Relaxed structures from a DFT study of these cases:
- the reaction C3H9OSi* + H2 → C3H10OSi + H* at a full inhibitor layer of (dimethylamino)trimethylsilane (bound by SiMe3(NMe2) + H* → SiC3H9* + C2H7N; 2.8 per nm²) on wurtzite CoO(0001) with 5.7 bridging OH per nm² (a model of cobalt's native oxide)
- the reaction C3H9Si* + H2 → C3H10Si + H* at a full inhibitor layer of (dimethylamino)trimethylsilane (bound by SiMe3(NMe2) + H* → SiC3H9* + C2H7N; 2.8 per nm²) on wurtzite CoO(0001) with 5.7 bridging OH per nm² (a model of cobalt's native oxide)

They can include metastable forms and reference structures, such as a clean host or a free molecule. Learned potentials proposed many of the starting structures, and made any amorphous part.

A slab (C12Co48H50O56Si4), relaxed in r2SCAN+rVV10 with the first 40 atoms held:
170
Lattice="12.7368 0 0 -6.3684 11.0304 0 0 0 27.5" pbc="T T F"
H 1.754 0.906 6
H 8.122 0.905 6.001
H 0.161 3.662 6
H 6.529 3.664 6.001
H -1.429 6.42 6.001
H 4.937 6.42 6
H -3.023 9.176 6.001
H 3.343 9.177 6.001
O 1.616 0.841 6.953
O 7.983 0.842 6.953
O 4.662 0.851 7.036
O 11.029 0.853 7.035
O 0.023 3.599 6.952
O 3.07 3.609 7.035
O 6.391 3.6 6.953
O 9.437 3.61 7.036
O -1.568 6.356 6.953
O 1.477 6.366 7.035
O 4.799 6.357 6.953
O 7.845 6.368 7.035
O -3.161 9.113 6.953
O -0.115 9.124 7.035
O 3.206 9.114 6.953
O 6.253 9.125 7.036
Co -0.131 1.685 7.573
Co 6.237 1.686 7.574
Co -1.722 4.443 7.574
Co 4.645 4.444 7.574
Co -3.314 7.199 7.574
Co 3.053 7.201 7.574
Co -4.906 9.958 7.574
Co 1.461 9.959 7.574
Co 3.227 1.888 7.74
Co 9.595 1.89 7.74
Co 1.635 4.645 7.739
Co 8.002 4.647 7.74
Co 0.044 7.403 7.741
Co 6.411 7.405 7.739
Co -1.549 10.16 7.74
Co 4.818 10.162 7.739
O -0.055 1.829 9.517
O 6.316 1.829 9.518
O -1.641 4.587 9.515
O 4.728 4.586 9.516
O -3.242 7.341 9.52
O 3.128 7.34 9.519
O -4.826 10.109 9.512
O 1.542 10.101 9.515
O 3.223 1.867 9.702
O 9.587 1.866 9.701
O 1.622 4.622 9.703
O 7.992 4.625 9.702
O 0.035 7.379 9.704
O 6.397 7.384 9.699
O -1.559 10.139 9.701
O 4.799 10.139 9.701
Co 1.565 0.93 10.107
Co 7.933 0.924 10.107
Co -0.03 3.681 10.12
Co 6.342 3.681 10.122
Co -1.622 6.439 10.112
Co 4.746 6.437 10.11
Co -3.213 9.197 10.109
Co 3.152 9.192 10.123
Co 4.788 0.939 10.418
Co 11.154 0.94 10.416
Co 3.196 3.701 10.414
Co 9.563 3.701 10.414
Co 1.6 6.452 10.421
Co 7.96 6.455 10.421
Co 0.01 9.214 10.414
Co 6.377 9.221 10.403
O 1.576 0.869 12.027
O 7.947 0.852 12.027
O -0.029 3.597 12.042
O 6.346 3.597 12.042
O -1.614 6.364 12.033
O 4.764 6.366 12.032
O -3.213 9.138 12.03
O 3.15 9.103 12.045
O 4.769 0.906 12.408
O 11.135 0.901 12.406
O 3.192 3.685 12.391
O 9.561 3.672 12.388
O 1.579 6.415 12.414
O 7.934 6.432 12.406
O 0.002 9.194 12.391
O 6.372 9.212 12.377
Co 0.056 1.815 12.738
Co 6.435 1.812 12.734
Co -1.523 4.591 12.734
Co 4.85 4.596 12.734
Co 3.246 7.321 12.737
Co -3.13 7.354 12.704
Co -4.712 10.127 12.723
Co 1.656 10.111 12.726
Co 3.059 1.769 13.034
Co 9.428 1.765 13.03
Co 1.45 4.524 13.039
Co -0.136 7.28 13.035
Co 6.242 7.297 13.009
Co -1.732 10.046 13.042
Co 4.632 10.041 13.035
Co 7.815 4.509 13.069
O 1.419 2.628 14.061
O 7.8 2.608 14.077
O -1.77 8.138 14.062
O 4.625 8.14 14.056
O -0.239 5.346 14.202
O 6.143 5.292 14.223
O -3.407 10.859 14.186
O 2.964 10.853 14.183
H 9.413 5.294 14.59
H 8.776 5.582 14.866
H 1.329 2.507 15.009
H 7.706 2.463 15.021
H -1.857 8.011 15.01
H 4.54 8.012 15.004
H 3.856 3.352 15.224
H 2.227 8.007 15.233
H 5.365 2.439 15.283
H -4.104 8.007 15.289
H 7.12 8.909 15.34
H -0.945 2.553 15.358
H 0.733 8.936 15.36
H 10.306 3.471 15.579
Si -3.711 10.447 15.745
Si 2.668 10.433 15.74
C 4.804 3.247 15.765
Si 5.749 4.874 15.758
Si -0.441 4.968 15.787
C -4.633 8.808 15.814
C 1.73 8.804 15.797
C -1.404 3.359 15.942
H 3.756 6.356 15.969
H 0.621 0.814 16.06
H 7.008 0.811 16.093
H 1.963 4.273 16.082
H 5.041 9.744 16.209
H -1.344 9.759 16.221
H -2.386 6.461 16.394
H 8.005 4.02 16.523
C 1.559 0.671 16.603
C 7.954 0.655 16.62
C 4.651 6.161 16.565
H 2.06 1.637 16.717
H 8.463 1.616 16.741
C 1.215 4.825 16.655
C -1.366 6.292 16.745
H 5.191 7.101 16.72
H -0.82 7.24 16.723
C 4.272 10.34 16.705
C -2.111 10.358 16.717
H 4.667 0.333 16.843
H 11.047 0.317 16.83
H 4.566 2.929 16.786
H 1.622 5.824 16.833
H -4.797 8.487 16.848
H 1.596 8.456 16.826
C 7.251 4.726 16.875
H -1.458 3.028 16.984
H 7.742 5.697 16.992
H 4.313 5.817 17.547
H 1.297 0.324 17.607
H 7.702 0.298 17.623
H 1.11 4.337 17.628
H -2.27 9.939 17.715
H 4.116 9.923 17.704
H -1.436 5.994 17.796
H 6.935 4.401 17.87

A slab (C12Co48H50O56Si4), relaxed in r2SCAN+rVV10 with the first 40 atoms held:
170
Lattice="12.7368 0 0 -6.3684 11.0304 0 0 0 27.5" pbc="T T F"
H 1.754 0.906 6
H 8.122 0.905 6.001
H 0.161 3.662 6
H 6.529 3.664 6.001
H -1.429 6.42 6.001
H 4.937 6.42 6
H -3.023 9.176 6.001
H 3.343 9.177 6.001
O 1.616 0.841 6.953
O 7.983 0.842 6.953
O 4.662 0.851 7.036
O 11.029 0.853 7.035
O 0.023 3.599 6.952
O 3.07 3.609 7.035
O 6.391 3.6 6.953
O 9.437 3.61 7.036
O -1.568 6.356 6.953
O 1.477 6.366 7.035
O 4.799 6.357 6.953
O 7.845 6.368 7.035
O -3.161 9.113 6.953
O -0.115 9.124 7.035
O 3.206 9.114 6.953
O 6.253 9.125 7.036
Co -0.131 1.685 7.573
Co 6.237 1.686 7.574
Co -1.722 4.443 7.574
Co 4.645 4.444 7.574
Co -3.314 7.199 7.574
Co 3.053 7.201 7.574
Co -4.906 9.958 7.574
Co 1.461 9.959 7.574
Co 3.227 1.888 7.74
Co 9.595 1.89 7.74
Co 1.635 4.645 7.739
Co 8.002 4.647 7.74
Co 0.044 7.403 7.741
Co 6.411 7.405 7.739
Co -1.549 10.16 7.74
Co 4.818 10.162 7.739
O -0.054 1.829 9.517
O 6.316 1.832 9.518
O -1.641 4.587 9.515
O 4.729 4.586 9.516
O -3.241 7.342 9.52
O 3.127 7.341 9.519
O -4.826 10.108 9.512
O 1.542 10.102 9.515
O 3.222 1.867 9.702
O 9.588 1.866 9.701
O 1.622 4.623 9.703
O 7.993 4.625 9.702
O 0.034 7.379 9.704
O 6.398 7.384 9.699
O -1.56 10.14 9.701
O 4.799 10.138 9.701
Co 1.566 0.93 10.107
Co 7.933 0.925 10.106
Co -0.029 3.681 10.118
Co 6.343 3.683 10.125
Co -1.622 6.438 10.112
Co 4.746 6.439 10.109
Co -3.214 9.197 10.109
Co 3.152 9.192 10.123
Co 4.789 0.941 10.417
Co 11.154 0.94 10.415
Co 3.196 3.701 10.414
Co 9.563 3.7 10.414
Co 1.6 6.453 10.422
Co 7.961 6.456 10.421
Co 0.01 9.215 10.413
Co 6.377 9.22 10.404
O 1.578 0.868 12.027
O 7.945 0.853 12.027
O -0.028 3.596 12.04
O 6.35 3.603 12.046
O -1.616 6.362 12.034
O 4.76 6.369 12.03
O -3.212 9.139 12.031
O 3.148 9.103 12.045
O 4.77 0.908 12.408
O 11.136 0.899 12.405
O 3.191 3.685 12.39
O 9.561 3.668 12.388
O 1.577 6.415 12.414
O 7.934 6.435 12.405
O 0 9.195 12.39
O 6.372 9.211 12.378
Co 0.057 1.814 12.736
Co 6.435 1.816 12.734
Co -1.523 4.585 12.737
Co 4.848 4.599 12.732
Co 3.243 7.322 12.738
Co -3.129 7.355 12.703
Co -4.713 10.126 12.724
Co 1.654 10.112 12.726
Co 3.061 1.771 13.034
Co 9.429 1.762 13.03
Co 1.448 4.524 13.04
Co -0.139 7.28 13.032
Co 6.24 7.296 13.011
Co -1.732 10.048 13.042
Co 4.63 10.04 13.035
Co 7.819 4.508 13.077
O 1.421 2.629 14.061
O 7.801 2.606 14.081
O -1.77 8.141 14.062
O 4.622 8.142 14.056
O -0.241 5.34 14.202
O 6.136 5.304 14.217
O -3.407 10.863 14.186
O 2.961 10.854 14.183
H 9.287 5.11 14.692
H 8.851 5.723 14.666
H 1.331 2.506 15.009
H 7.701 2.455 15.024
H -1.856 8.01 15.01
H 4.536 8.014 15.004
H 3.854 3.371 15.237
H 2.223 8.007 15.232
H -0.94 2.549 15.342
H 5.362 2.456 15.278
H -4.106 8.016 15.283
H 7.116 8.916 15.349
H 0.729 8.935 15.359
H 10.307 3.444 15.608
Si 2.663 10.433 15.74
Si -3.71 10.452 15.746
C 4.806 3.263 15.769
Si 5.754 4.888 15.756
Si -0.449 4.964 15.786
C -4.633 8.814 15.816
C 1.726 8.803 15.796
C -1.393 3.344 15.945
H 3.759 6.365 15.981
H 0.62 0.818 16.063
H 7.002 0.81 16.093
H 1.946 4.255 16.12
H 5.036 9.746 16.21
H -1.345 9.764 16.222
H -2.411 6.446 16.358
H 8.004 4.02 16.508
C 1.56 0.676 16.604
C 7.946 0.653 16.621
C 4.659 6.175 16.57
H 2.059 1.644 16.719
H 8.455 1.614 16.747
C 1.203 4.841 16.663
C -1.4 6.278 16.734
H 5.198 7.117 16.719
H -0.857 7.229 16.732
C 4.266 10.342 16.707
C -2.111 10.366 16.717
H 4.669 0.341 16.839
H 11.04 0.319 16.831
H 4.578 2.943 16.791
H 1.62 5.843 16.795
H -4.789 8.487 16.849
H 1.592 8.455 16.825
C 7.264 4.74 16.86
H -1.42 3.002 16.985
H 7.769 5.705 16.955
H 1.3 0.328 17.608
H 7.694 0.292 17.622
H 4.331 5.832 17.555
H 1.09 4.402 17.658
H 4.11 9.925 17.706
H -2.268 9.951 17.716
H -1.496 5.971 17.78
H 6.956 4.432 17.864

A slab (C12Co48H48O56Si4), relaxed in r2SCAN+rVV10 with the first 40 atoms held:
168
Lattice="12.7368 0 0 -6.3684 11.0304 0 0 0 27.5" pbc="T T F"
H 1.754 0.906 6
H 8.122 0.905 6.001
H 0.161 3.662 6
H 6.529 3.664 6.001
H -1.429 6.42 6.001
H 4.937 6.42 6
H -3.023 9.176 6.001
H 3.343 9.177 6.001
O 1.616 0.841 6.953
O 7.983 0.842 6.953
O 4.662 0.851 7.036
O 11.029 0.853 7.035
O 0.023 3.599 6.952
O 3.07 3.609 7.035
O 6.391 3.6 6.953
O 9.437 3.61 7.036
O -1.568 6.356 6.953
O 1.477 6.366 7.035
O 4.799 6.357 6.953
O 7.845 6.368 7.035
O -3.161 9.113 6.953
O -0.115 9.124 7.035
O 3.206 9.114 6.953
O 6.253 9.125 7.036
Co -0.131 1.685 7.573
Co 6.237 1.686 7.574
Co -1.722 4.443 7.574
Co 4.645 4.444 7.574
Co -3.314 7.199 7.574
Co 3.053 7.201 7.574
Co -4.906 9.958 7.574
Co 1.461 9.959 7.574
Co 3.227 1.888 7.74
Co 9.595 1.89 7.74
Co 1.635 4.645 7.739
Co 8.002 4.647 7.74
Co 0.044 7.403 7.741
Co 6.411 7.405 7.739
Co -1.549 10.16 7.74
Co 4.818 10.162 7.739
O -0.054 1.828 9.517
O 6.314 1.828 9.518
O -1.642 4.588 9.514
O 4.727 4.588 9.515
O -3.238 7.343 9.517
O 3.13 7.343 9.518
O -4.825 10.103 9.514
O 1.543 10.103 9.515
O 3.221 1.867 9.702
O 9.588 1.867 9.702
O 1.619 4.622 9.702
O 7.987 4.623 9.703
O 0.037 7.381 9.702
O 6.404 7.382 9.701
O -1.565 10.138 9.703
O 4.803 10.138 9.702
Co 1.565 0.926 10.106
Co 7.933 0.926 10.107
Co -0.031 3.679 10.121
Co 6.337 3.68 10.122
Co -1.619 6.441 10.107
Co 4.749 6.441 10.107
Co -3.215 9.194 10.122
Co 3.153 9.195 10.121
Co 4.786 0.939 10.418
Co 11.155 0.939 10.417
Co 3.194 3.702 10.412
Co 9.562 3.702 10.411
Co 1.602 6.454 10.418
Co 7.971 6.455 10.418
Co 0.009 9.217 10.412
Co 6.378 9.218 10.41
O 1.576 0.86 12.026
O 7.943 0.86 12.027
O -0.038 3.593 12.043
O 6.33 3.593 12.043
O -1.609 6.376 12.027
O 4.76 6.375 12.027
O -3.222 9.109 12.043
O 3.147 9.109 12.043
O 4.764 0.902 12.408
O 11.132 0.902 12.407
O 3.184 3.686 12.387
O 9.552 3.686 12.387
O 1.579 6.418 12.408
O 7.948 6.418 12.407
O 0 9.201 12.387
O 6.369 9.201 12.386
Co 0.058 1.811 12.737
Co 6.426 1.812 12.739
Co -1.531 4.603 12.724
Co 4.838 4.603 12.726
Co -3.127 7.327 12.738
Co 3.242 7.327 12.737
Co -4.715 10.118 12.724
Co 1.653 10.118 12.724
Co 3.055 1.771 13.031
Co 9.424 1.771 13.03
Co 1.443 4.525 13.039
Co 7.811 4.526 13.039
Co -0.129 7.286 13.031
Co 6.24 7.288 13.029
Co -1.741 10.041 13.04
Co 4.628 10.041 13.039
O 1.423 2.627 14.062
O 7.792 2.627 14.062
O -1.76 8.142 14.063
O 4.609 8.143 14.062
O -0.226 5.343 14.183
O 6.142 5.343 14.184
O -3.411 10.858 14.184
O 2.958 10.858 14.182
H 1.331 2.5 15.009
H 7.7 2.501 15.009
H -1.853 8.015 15.01
H 4.519 8.017 15.009
H -0.962 2.494 15.261
H 5.405 2.498 15.262
H 3.907 3.425 15.35
H 10.276 3.421 15.344
H -4.147 8.011 15.261
H 2.224 8.008 15.254
H 0.723 8.931 15.336
H 7.091 8.937 15.347
Si -0.534 4.929 15.741
Si 5.836 4.931 15.742
Si -3.72 10.446 15.741
Si 2.646 10.443 15.738
C -1.472 3.299 15.802
C 4.897 3.302 15.805
C -4.656 8.815 15.803
C 1.712 8.811 15.795
H 0.617 0.822 16.064
H 6.982 0.818 16.05
H -2.564 6.338 16.065
H 3.807 6.342 16.071
H 1.83 4.23 16.226
H 8.201 4.233 16.225
H -1.36 9.738 16.237
H 5.012 9.753 16.227
C 1.557 0.674 16.603
C 7.918 0.667 16.597
C -1.624 6.188 16.604
C 4.749 6.192 16.606
H 2.062 1.638 16.72
H 8.421 1.631 16.722
C 1.063 4.836 16.715
C 7.434 4.838 16.715
H -1.118 7.151 16.721
H 5.255 7.156 16.721
C -2.123 10.354 16.718
C 4.241 10.351 16.718
H 4.665 0.328 16.826
H 11.019 0.327 16.846
H -1.626 2.967 16.834
H 4.745 2.969 16.837
H 1.478 5.841 16.834
H 7.849 5.843 16.834
H -4.809 8.482 16.835
H 1.557 8.477 16.827
H 1.297 0.324 17.606
H 7.649 0.314 17.597
H -1.884 5.838 17.607
H 4.492 5.843 17.611
H 0.901 4.426 17.716
H 7.273 4.428 17.716
H 4.077 9.934 17.716
H -2.29 9.957 17.723

A slab (C9Co48H40O55Si3), relaxed in r2SCAN+rVV10 with the first 40 atoms held:
155
Lattice="12.7368 0 0 -6.3684 11.0304 0 0 0 27.5" pbc="T T F"
H 1.754 0.906 6
H 8.122 0.905 6.001
H 0.161 3.662 6
H 6.529 3.664 6.001
H -1.429 6.42 6.001
H 4.937 6.42 6
H -3.023 9.176 6.001
H 3.343 9.177 6.001
O 1.616 0.841 6.953
O 7.983 0.842 6.953
O 4.662 0.851 7.036
O 11.029 0.853 7.035
O 0.023 3.599 6.952
O 3.07 3.609 7.035
O 6.391 3.6 6.953
O 9.437 3.61 7.036
O -1.568 6.356 6.953
O 1.477 6.366 7.035
O 4.799 6.357 6.953
O 7.845 6.368 7.035
O -3.161 9.113 6.953
O -0.115 9.124 7.035
O 3.206 9.114 6.953
O 6.253 9.125 7.036
Co -0.131 1.685 7.573
Co 6.237 1.686 7.574
Co -1.722 4.443 7.574
Co 4.645 4.444 7.574
Co -3.314 7.199 7.574
Co 3.053 7.201 7.574
Co -4.906 9.958 7.574
Co 1.461 9.959 7.574
Co 3.227 1.888 7.74
Co 9.595 1.89 7.74
Co 1.635 4.645 7.739
Co 8.002 4.647 7.74
Co 0.044 7.403 7.741
Co 6.411 7.405 7.739
Co -1.549 10.16 7.74
Co 4.818 10.162 7.739
O -0.076 1.815 9.53
O 6.333 1.822 9.526
O -1.628 4.595 9.507
O 4.733 4.595 9.525
O -3.243 7.343 9.517
O 3.133 7.362 9.526
O -4.81 10.123 9.503
O 1.531 10.102 9.503
O 3.222 1.87 9.704
O 9.579 1.858 9.714
O 1.619 4.618 9.704
O 7.965 4.624 9.697
O 0.044 7.355 9.688
O 6.39 7.358 9.696
O 4.795 10.132 9.71
O -1.588 10.153 9.688
Co 1.564 0.94 10.113
Co -0.029 3.675 10.127
Co -1.62 6.448 10.107
Co 4.732 6.444 10.149
Co -3.216 9.194 10.127
Co 3.123 9.21 10.145
Co 7.927 0.896 10.151
Co 6.331 3.667 10.154
Co 6.399 9.205 10.349
Co 4.794 0.944 10.423
Co 11.14 0.929 10.43
Co 3.198 3.704 10.415
Co 9.559 3.721 10.362
Co 1.612 6.453 10.424
Co 7.968 6.454 10.416
Co -0.013 9.205 10.356
O 1.56 0.88 12.032
O -0.052 3.59 12.048
O -1.608 6.395 12.022
O -3.229 9.115 12.043
O 8.003 0.753 12.074
O 6.345 3.555 12.082
O 4.713 6.425 12.081
O 3.085 9.23 12.073
O 9.546 3.761 12.337
O -0.059 9.173 12.283
O 6.437 9.174 12.317
O 4.79 0.913 12.406
O 3.198 3.694 12.393
O 1.601 6.435 12.411
O 7.948 6.429 12.401
O 11.088 0.884 12.489
Co -1.522 4.637 12.731
Co 4.852 4.62 12.712
Co -3.126 7.339 12.745
Co -4.693 10.144 12.742
Co 0.048 1.818 12.763
Co 6.487 1.753 12.767
Co 9.409 1.862 12.833
Co 3.208 7.431 12.788
Co 4.709 9.982 12.848
Co 3.075 1.777 13.035
Co 1.446 4.535 13.034
Co 7.81 4.541 13.044
Co -0.118 7.313 13.02
Co 6.25 7.294 13.045
Co -1.723 10.037 13.021
Co 1.546 10.041 12.956
O 1.422 2.637 14.06
O 7.895 2.578 14.066
O -1.764 8.154 14.054
O 4.636 8.296 14.059
O -0.215 5.362 14.172
O 6.168 5.37 14.164
O -3.406 10.91 14.169
H 1.564 10.023 14.541
H 7.886 2.324 14.993
H 1.348 2.531 15.012
H -1.823 8.058 15.007
H 4.434 8.327 14.998
H -0.917 2.525 15.276
H 5.509 2.522 15.314
H 3.976 3.4 15.272
H -4.122 8.104 15.272
H 10.319 3.442 15.37
H 7.146 9.051 15.527
Si -0.5 4.963 15.741
Si 5.843 4.974 15.728
C -1.424 3.329 15.819
C 4.94 3.327 15.79
Si -3.606 10.517 15.752
H 3.826 6.414 15.936
C -4.563 8.903 15.879
H -1.193 9.856 16.034
H -2.532 6.365 16.069
H 0.751 0.887 16.238
H 1.885 4.308 16.181
H 8.17 4.23 16.262
C 4.731 6.25 16.528
C -1.588 6.223 16.601
H 5.252 7.204 16.649
C -1.939 10.419 16.6
H 4.832 0.397 16.727
C 1.747 0.766 16.674
H 2.246 1.739 16.704
C 1.116 4.899 16.685
C 7.433 4.901 16.71
H -1.087 7.19 16.709
H 4.734 3.029 16.823
H 1.514 5.912 16.797
H 7.884 5.895 16.759
H -1.569 2.995 16.852
H -4.616 8.547 16.912
H 4.415 5.92 17.522
H -1.838 5.878 17.609
H -2.02 9.972 17.595
H 1.606 0.451 17.713
H 0.981 4.487 17.689
H 7.257 4.568 17.736

A slab (C9Co48H40O55Si3), relaxed in r2SCAN+rVV10 with the first 40 atoms held:
155
Lattice="12.7368 0 0 -6.3684 11.0304 0 0 0 27.5" pbc="T T F"
H 1.754 0.906 6
H 8.122 0.905 6.001
H 0.161 3.662 6
H 6.529 3.664 6.001
H -1.429 6.42 6.001
H 4.937 6.42 6
H -3.023 9.176 6.001
H 3.343 9.178 6.001
O 1.616 0.842 6.953
O 7.983 0.842 6.953
O 4.662 0.851 7.036
O 11.029 0.853 7.035
O 0.023 3.598 6.952
O 3.07 3.609 7.035
O 6.391 3.6 6.953
O 9.437 3.61 7.036
O -1.568 6.356 6.953
O 1.477 6.366 7.036
O 4.799 6.357 6.953
O 7.845 6.368 7.035
O -3.161 9.113 6.953
O -0.115 9.124 7.035
O 3.206 9.114 6.953
O 6.253 9.126 7.036
Co -0.131 1.685 7.573
Co 6.238 1.686 7.574
Co -1.722 4.443 7.574
Co 4.645 4.444 7.574
Co -3.314 7.199 7.574
Co 3.053 7.201 7.574
Co -4.906 9.958 7.574
Co 1.46 9.959 7.574
Co 3.228 1.888 7.74
Co 9.595 1.89 7.74
Co 1.635 4.645 7.739
Co 8.002 4.647 7.74
Co 0.044 7.403 7.741
Co 6.411 7.405 7.739
Co -1.55 10.16 7.74
Co 4.818 10.162 7.739
O -0.079 1.821 9.529
O 6.357 1.812 9.54
O -1.643 4.592 9.511
O 4.732 4.623 9.533
O -3.251 7.335 9.519
O 3.131 7.354 9.516
O -4.801 10.136 9.498
O 1.536 10.098 9.51
O 9.541 1.834 9.73
O 3.225 1.874 9.702
O 1.613 4.6 9.694
O 7.958 4.617 9.696
O 0.028 7.346 9.68
O 6.36 7.339 9.703
O 4.829 10.15 9.693
O -1.611 10.164 9.678
Co 1.563 0.95 10.114
Co -0.039 3.679 10.127
Co -1.63 6.443 10.128
Co -3.223 9.186 10.126
Co 3.159 9.206 10.081
Co 7.912 0.863 10.246
Co 6.317 3.669 10.153
Co 4.701 6.457 10.243
Co -0.039 9.2 10.309
Co 6.415 9.194 10.326
Co 11.136 0.937 10.421
Co 4.797 0.951 10.418
Co 3.202 3.711 10.407
Co 9.547 3.706 10.359
Co 1.607 6.443 10.398
Co 7.952 6.449 10.412
O 1.56 0.897 12.035
O -0.063 3.602 12.049
O -1.602 6.409 12.043
O -3.233 9.112 12.04
O 3.236 9.253 11.988
O 6.323 3.568 12.085
O 7.971 0.644 12.208
O 4.601 6.491 12.178
O -0.135 9.182 12.23
O 9.542 3.747 12.337
O 6.493 9.164 12.285
O 4.783 0.924 12.401
O 3.204 3.701 12.384
O 1.583 6.408 12.351
O 7.935 6.431 12.397
O 11.087 0.915 12.484
Co -1.528 4.646 12.737
Co 4.835 4.666 12.716
Co -3.132 7.339 12.747
Co -4.675 10.162 12.739
Co 0.049 1.837 12.767
Co 6.473 1.768 12.759
Co 9.392 1.848 12.831
Co 1.582 9.799 12.797
Co 4.801 10.009 12.804
Co 3.077 1.799 13.03
Co 1.454 4.543 13.011
Co 7.803 4.548 13.035
Co 6.223 7.31 13.036
Co 3.06 7.539 12.989
Co -1.75 10.052 13.013
Co -0.082 7.309 13.064
H 1.792 8.577 13.996
O 7.883 2.591 14.066
O 1.428 2.654 14.059
O -1.765 8.169 14.055
O 4.707 8.408 14.085
O -0.204 5.373 14.181
O 6.17 5.377 14.168
O -3.396 10.921 14.175
H 7.862 2.429 15.013
H 1.356 2.562 15.012
H -1.843 8.077 15.007
H 4.573 8.464 15.034
H -0.901 2.537 15.286
H 5.492 2.548 15.326
H 3.963 3.428 15.289
H -4.11 8.112 15.285
H 10.335 3.453 15.389
H 7.155 9.053 15.527
Si -0.486 4.976 15.749
Si 5.835 4.998 15.731
C -1.406 3.339 15.833
C 4.928 3.354 15.806
Si -3.607 10.529 15.757
H 3.847 6.484 15.906
C -4.555 8.911 15.887
H -2.524 6.369 16.072
H -1.213 9.833 16.072
H 0.749 0.899 16.22
H 1.894 4.312 16.206
H 8.159 4.242 16.294
C 4.73 6.286 16.521
C -1.581 6.232 16.609
C -1.943 10.44 16.614
H 4.845 0.416 16.695
C 1.737 0.776 16.671
H 2.235 1.749 16.711
C 1.129 4.921 16.695
C 7.421 4.924 16.723
H -1.085 7.201 16.715
H 5.27 7.226 16.67
H 4.724 3.057 16.839
H 1.535 5.933 16.778
H 7.88 5.915 16.758
H -1.543 3.006 16.867
H -4.612 8.561 16.922
H 4.379 5.949 17.5
H -1.833 5.887 17.616
H -2.031 10.038 17.627
H 1.58 0.457 17.706
H 0.991 4.537 17.709
H 7.235 4.612 17.755
